Calculated properties

Task: estimate the RPBE on rescaled r2SCAN geometries result for one chlorine atom introduced into the amorphous Al60Ti40 structure (mean across supercells, equilibrium occupancy θ = 0.5 at the most stable site, ideal Cl2 gas) (remark: not checked against measurements; a site's energy may be too low, if the glass itself settled; a most stable site has a host atom moved to another place, and a lower one may have been missed; the glass itself settled at a site, which makes this unsure; a learned potential made the glass).
Answer: common logarithm of the gas pressure p (bar) at 25 °C 2.3, common logarithm of the gas pressure p (bar) at 100 °C 3.7 and common logarithm of the gas pressure p (bar) at 400 °C 6.0

Task: estimate the PBEsol on rescaled r2SCAN geometries result for an extra Cl atom in amorphous Ta4N (mean over cells, most stable site half filled in equilibrium with ideal Cl2 gas) (remark: not checked against measurements; a most stable site has a host atom moved to another place, and a lower one may have been missed; a learned potential made the glass).
Answer: common logarithm of the gas pressure p (bar) at 25 °C -8.4, common logarithm of the gas pressure p (bar) at 100 °C -4.9 and common logarithm of the gas pressure p (bar) at 400 °C 1.3